Calculated properties

* (10$\bar{1}$0)-oriented trigonal Hf$_{2}$ZrCN$_{2}$ surface [No. 164], 5.6 Å thick film: DFT-PBE DOS within ~0.2 eV of E$_{F}$ 0.503 states/eV per atom